Substitutional Re on the Al site (ReAl) in wurtzite AlN (charge -1, spin 5/2, about C3v symmetry, nucleus: Al with 4 N at 1.85 to 1.90 Å, 3.02 Å from the atom with the most spin, mean of 9 alike) was studied in PBEsol on HSE06 geometries, where its quadrupole coupling constant C_Q(²⁷Al) equals -3.56 MHz and its Voronoi spin population of the atom equals 0.050 electrons.
Hf on Al's site next to N on O's site in α-Al2O3 (R-3c) (charge +1, spin 1/2, about C1 symmetry, nucleus: Al with 5 O at 1.86 to 2.00 Å and 1 N at 1.91 Å, 1.91 Å from the atom with the most spin) was studied in DD-PBE0 on HSE06 geometries, where its quadrupole coupling constant C_Q(²⁷Al) equals -5.05 MHz and its Voronoi spin population of the atom equals 0.001 electrons.